Calculated properties

Within DFT-PBE, an ultrathin sheet of GaSe (+0.5% uniaxial strain along a shortest lattice vector) (remark: without LO-TO splitting) is found to have a highest phonon wavenumber at q = 0 (without LO–TO splitting) of 293 cm⁻¹.
MgLa$_4$HgSe$_8$ (space group I$\bar{4}$, tetragonal) was studied in PET-MAD-S 1.6 (machine-learned potential) (remark: without LO-TO splitting), where its highest phonon wavenumber at q = 0 (without LO–TO splitting) equals 203 cm⁻¹.
α-TiNBr (-1.5% biaxial strain in the (001) plane) was studied in PBE+D3(BJ) (remark: without LO-TO splitting), where its highest phonon wavenumber at q = 0 (without LO–TO splitting) equals 681 cm⁻¹.
Zn$_2$Cl$_3$Br (space group P$\bar{6}$m2, hexagonal) was studied in PET-OMAD-S+D3(BJ) (machine-learned potential) (remark: without LO-TO splitting), where its highest phonon wavenumber at q = 0 (without LO–TO splitting) equals 311 cm⁻¹.
B$_2$Al$_3$As$_4$Sb (space group Cm, monoclinic) was studied in PET-OMat-S+D3(BJ) (machine-learned potential) (remark: without LO-TO splitting), where its highest phonon wavenumber at q = 0 (without LO–TO splitting) equals 666 cm⁻¹.
Within DFT-PBEsol, CsCl-type TlI (space group Pm$\bar{3}$m, cubic) (remark: without LO-TO splitting) is found to have a highest phonon wavenumber at q = 0 (without LO–TO splitting) of 33 cm⁻¹. Experiment gives TlI (Pm-3m) a zone-centre TO phonon of 53 cm⁻¹ (CsCl type, infrared absorption).
Ta$_2$O$_5$ (space group Pmmn, orthorhombic) (at 12 GPa) was studied in DFT-PBE (remark: without LO-TO splitting), where its highest phonon wavenumber at q = 0 (without LO–TO splitting) equals 1059 cm⁻¹.
TeTiO$_4$ (space group Cmmm, orthorhombic) was studied in SevenNet-l3i5 (machine-learned potential) (remark: without LO-TO splitting), where its highest phonon wavenumber at q = 0 (without LO–TO splitting) equals 626 cm⁻¹.
Within DFT-PBEsol, an ultrathin sheet of CrOI (remark: not the ground state; without LO-TO splitting) is found to have a highest phonon wavenumber at q = 0 (without LO–TO splitting) of 569 cm⁻¹.
Within DFT-PBE, ZrHfO$_4$ (space group P$\bar{4}$m2, tetragonal) (-1% biaxial strain in the (001) plane) (remark: without LO-TO splitting) is found to have a highest phonon wavenumber at q = 0 (without LO–TO splitting) of 657 cm⁻¹.
Ru$_2$PS$_2$Br (space group P2$_1$, monoclinic) was studied in DFT (LDA) (remark: without LO-TO splitting), where its highest phonon wavenumber at q = 0 (without LO–TO splitting) equals 464 cm⁻¹.
Within DFT-PBEsol, HgZnSeTe (space group P3m1, trigonal) (remark: without LO-TO splitting) is found to have a highest phonon wavenumber at q = 0 (without LO–TO splitting) of 204 cm⁻¹.